First-principles data

wurtzite AlN in P63mc, Hf on Al's site next to O on N's site, charge +1, spin 1/2, about C1 symmetry, nucleus: N with 4 Al at 1.88 to 1.89 Å, 3.55 Å from the atom with the most spin by PBEsol on HSE06 geometries → isotropic ¹⁴N hyperfine coupling a 30.6 MHz, axial ¹⁴N hyperfine coupling b (A∥ = a + 2b) 2.23 MHz, quadrupole coupling eQVzz/h of ¹⁴N 0.20 MHz, net spin on the atom (in its Voronoi cell) 0.060 electrons